Task: estimate the DFT-PBE result for ordered Ta0.25Nb0.75N in #25 (-1% biaxial strain parallel to (001)).
Answer: maximum distance from Nb to its first-shell neighbors 2.219 Å and lattice strain perpendicular to the (001) planes 0.663 %